Simulation summary

cubic Cs2ThCl6 (space group Fm-3m, No. 225), Ba_Cs defect, substituted fraction x = 1/8
functional: AM05
remark: doubtful: it includes the strain energy of another functional's geometry
substitution energy: 1.4 eV

monoclinic In3GaSb4 (space group C2, No. 5)
functional: r2SCAN+SOC
density of states within about 0.4 eV of the Fermi level: 0.397 states/eV per atom

tetragonal Sc5Ru4In (space group P4/mmm, No. 123)
functional: PET-MAD-S 1.6 (machine-learned potential)
remark: without LO-TO splitting
top optical phonon: 310 cm-1

Ga6Se5S, Te_Se defect (site 4 of 5) in a sheet, substituted fraction x = 1/15
functional: DFT (PBEsol)
remark: doubtful
electron affinity: 3.8 eV